Calculated properties

formula	case	theory	remark	shortest distance from the molecule's N to the surface's Hf [Å]	elongation of the molecule's most stretched Si-N bond on adsorption [%]	net Bader charge of the adsorbed molecule [e]
a-HfO₂ (6.7 OH/nm²)	(dimethylamino)dimethyl(3,3,3-trifluoropropyl)silane adsorbed, 1.19 nm² cell	r2SCAN+rVV10	one patch of a glass that a learned potential made	2.68	4	0.00